First-principles data

According to HSE06 on r²SCAN geometries, an O atom (bonded to 2 Ga and 1 Zn; 2.53 Å from the defect) at an O vacancy (charge +2; the missing O was bonded to 2 Ga and 1 Zn; nearest metals Zn at 1.8 Å, Ga at 2.2 Å, Ga at 2.3 Å, Zn at 2.9 Å and Zn at 3.4 Å) in amorphous InGaZnO4 (remark: such values missed their lab check; a learned potential made the glass) has a ¹⁷O quadrupolar coupling constant C_Q of 4.62 MHz.